Computed values

CF2 on clean monoclinic HfO2(-111), 0.76 intact molecules per nm² by r²SCAN+rVV10 (remark: at best metastable, as a reacted form is lower in r2SCAN+rVV10) -> shortest bond length between an C atom of the adsorbate and an Hf atom of the surface 2.23 Å, shortest bond length between an C atom of the adsorbate and an O atom of the surface 1.39 Å, largest adsorption-induced change in C-F bond length 0.069 Å